DFT results

HSE run on PbSnZnSe3 (I4mm), at 2 GPa finished: volume = 25.1 A^3/atom